tetragonal ordered Sr$_{0.5}$Ca$_{0.5}$TiO$_3$ [#123] was studied in r2SCAN (remark: doubtful), where its energy of formation equals -3.4 eV/atom.